Calculated properties

Calculations on a Ta-on-Ti substitution in rutile titanium(IV) oxide (charge 0, spin 1/2, about C2v symmetry, nucleus: Ti with 6 O at 1.86 to 2.03 Å, 2.86 Å from the atom with the most spin, the higher in isotropic coupling's size of 2 such) with HSE06 (remark: hardly checked against measurements for such a metal; the defect's images may have set the spin's place; much of the isotropic part may be the PAW potential's error; the orbital term is left out, and may be large) yield an isotropic part of the ⁴⁷Ti hyperfine tensor of 1.38 MHz.